## polar o-phase (Pca21) Hf0.5Zr0.5O2 (011) film with 10 layers of metal ions and vacuum on both sides, polar c axis, layer-by-layer Hf/Zr ordering, no adsorbates
r2SCAN+rVV10 results
remark: not checked against measurements; it may have no barrier to the lower form; only metastable
interlayer spacing between cation layers 7 and 8 (numbered from the positively polarized surface): 1.714 Å
interlayer spacing between cation layers 8 and 9 (numbered from the positively polarized surface): 1.959 Å
interlayer spacing between cation layers 9 and 10 (numbered from the positively polarized surface): 1.506 Å

## polar o-phase (Pca21) HfO2 (101) film with 8 layers of metal ions and vacuum on both sides, P along c, adsorption of 2 OH⁻ on the P+ surface and 2 H⁺ on the P− surface per 36 Å²
r2SCAN+rVV10 results
remark: not checked against measurements
interlayer spacing between cation layers 7 and 8 (numbered from the positively polarized surface): 1.689 Å